Simulation summary

y-YDS, W incorporated on the Y sublattice, 1-in-8 replacement
functional: PBEsol
energy of substitution: 8.4 eV

Zr$_3$Ag$_3$S$_8$ (R-3m, #166), Li incorporated on the Ag sublattice (6-fold site), 1-in-6 replacement
functional: PBEsol
energy of substitution: -2.2 eV

CoNiSi (Pnma, #62), Cr incorporated on the Si sublattice, 1-in-8 replacement
functional: HSE06
remark: doubtful: it includes the strain energy of another functional's geometry
energy of substitution: 3.7 eV

1T-titanium(IV) selenide, Y incorporated on the Ti sublattice, 1-in-9 replacement
functional: HSE06+D3(BJ)
remark: doubtful: it includes the strain energy of another functional's geometry
energy of substitution: -0.4 eV

rock-salt magnesium selenide (Fm-3m, #225), Bi incorporated on the Se sublattice, 1-in-27 replacement
functional: mBEEF
remark: doubtful: it includes the strain energy of another functional's geometry
energy of substitution: 4.3 eV

VMo2TaS8 (Pmm2), In substituting for Mo (site 2 of 2), 1 in 4
functional: r2SCAN
remark: doubtful: it includes the strain energy of another functional's geometry
energy of substitution: 4.0 eV

PdCu$_4$ (C2/m, #12), Ni incorporated on the Pd sublattice, 1-in-6 replacement
functional: HSE06
energy of substitution: 0.9 eV

ordered PbS$_{0.75}$Se$_{0.125}$Te$_{0.125}$ (P2/m, #10), Li incorporated on the Pb sublattice (site 3 of 4), 1-in-16 replacement
functional: r2SCAN
energy of substitution: -0.4 eV

rock-salt tin monotelluride, Ti incorporated on the Sn sublattice, 1-in-16 replacement
functional: r2SCAN+rVV10
energy of substitution: -0.1 eV

Ti3C2Si (P63/mmc), Hf substituting for Ti (3-fold site), 1 in 24
functional: PBEsol
energy of substitution: 0.3 eV

TiCuAl (Amm2), Ag substituting for Cu (site 2 of 3), 1 in 12
functional: PBEsol
energy of substitution: 0.6 eV

L12 FePd$_3$, Ta incorporated on the Pd sublattice, 1-in-24 replacement
functional: SevenNet-l3i5 (machine-learned potential)
energy of substitution: -0.7 eV

luzonite Cu$_3$AsS$_4$, Ge incorporated on the Cu sublattice (site 1 of 2), 1-in-12 replacement
functional: r2SCAN-L
remark: doubtful: it includes the strain energy of another functional's geometry
energy of substitution: 1.1 eV

MgSn$_4$Te$_5$ (C2/m, #12), In incorporated on the Sn sublattice (site 2 of 2), 1-in-12 replacement
functional: HSE06
remark: doubtful: it includes the strain energy of another functional's geometry
energy of substitution: 0.0 eV

AgCuHgSiSe$_4$ (I-4, #82), Cd incorporated on the Hg sublattice, 1-in-4 replacement
functional: r2SCAN+D3(BJ)-ATM
energy of substitution: -0.9 eV

Ti$_5$Nb$_3$CN$_7$ (Cm, #8), Bi incorporated on the Ti sublattice (site 3 of 4), 1-in-10 replacement
functional: PET-MAD-S 1.6 (machine-learned potential)
energy of substitution: 8.0 eV